Calculated properties

With r2SCAN, we obtain for Ca2GaGeN [P21/m] a max. polar LO freq. of 697 1/cm.

With r2SCAN, we obtain for AgBiSCl2 [Cmcm] a dNN(Ag–S) of 2.46 Å, a dNN(Bi–S) of 2.68 Å and a dNN(Bi–Cl) of 2.81 Å.

With r2SCAN, we obtain for wurtzite AlP [P63mc] a one-dimensional rms displacement of Al atoms at 0 K of 0.051 Å and a one-dimensional rms displacement of P atoms at 0 K of 0.048 Å.

With r²SCAN+rVV10, we obtain for Ba2HOAt [C2/m] (at 300 K) a 50% quantile of the κL-weighted phonon frequency distribution of 37 1/cm and a 90% quantile of the κL-weighted phonon frequency distribution of 282 1/cm.

Calculations on ordered AgAlTe1.5Se0.5 [C2] with r²SCAN+rVV10 yield a rate of change of the top mode's frequency with pressure of 7.2 cm-1/GPa, a −∂ln ν/∂ln V for the topmost phonon mode of 1.09, a lowest mode Grüneisen parameter γi, excluding modes below 50 cm-1 of -0.2 and an elastic bulk modulus of 52 GPa.

With HSE06 with spin–orbit coupling, we obtain for hole carriers in Au2P3 [C2/m] a (PF/τ)_max (300 K) of 7.7 ×10¹⁰ W/(m K² s), a (PF/τ)_max (600 K) of 21 ×10¹⁰ W/(m K² s) and a (PF/τ)_max (900 K) of 33 ×10¹⁰ W/(m K² s).

Calculations on Mg4MnSe5 [Cm] with r²SCAN+rVV10 and HSE06 yield an elastic modulus c11 of 83.3 GPa, an elastic modulus c12 of 33.2 GPa, an elastic modulus c13 of 39.0 GPa, an elastic modulus c22 of 79.1 GPa, an elastic modulus c23 of 42.7 GPa and an elastic modulus c33 of 73.5 GPa.

Calculations on Ra2PbO4 [I4/mmm] (at 300 K) with r2SCAN yield a 50% quantile of the κL-weighted phonon frequency distribution of 39 1/cm and a 90% quantile of the κL-weighted phonon frequency distribution of 221 1/cm.

Calculations on Ca2MnN3 [C2/c] with r2SCAN yield an avg. on-site spring constant k of Ca of 110 N/m, an avg. on-site spring constant k of Mn of 535 N/m and an avg. on-site spring constant k of N of 217 N/m.

With r2SCAN, we obtain for CuAu-I-type MnPt a phonon contribution to the Helmholtz free energy (T = 50 K) of 29 meV per atom, a phonon contribution to the Helmholtz free energy (T = 100 K) of 25 meV per atom, a phonon contribution to the Helmholtz free energy (T = 200 K) of 6 meV per atom, a phonon contribution to the Helmholtz free energy (T = 298 K) of -25 meV per atom, a phonon contribution to the Helmholtz free energy (T = 600 K) of -162 meV per atom and a phonon contribution to the Helmholtz free energy (T = 1000 K) of -403 meV per atom.

With r²SCAN+U, we obtain for MgNiMn3O8 [R-3m] (at 300 K) a median group velocity of heat-carrying phonons along the direction of lowest thermal conductivity of 2.7 km s⁻¹ and a median lifetime of heat-carrying phonons along the direction of lowest thermal conductivity of 19 ps.

Calculations on conduction electrons in weberite-type Na2Te2O7 with HSE06 with spin–orbit coupling yield a S at carrier concentration 1e+18 cm⁻³ and T = 600 K of -480 uV/K, a S at carrier concentration 1e+19 cm⁻³ and T = 600 K of -285 uV/K and a S at carrier concentration 1e+20 cm⁻³ and T = 600 K of -115 uV/K.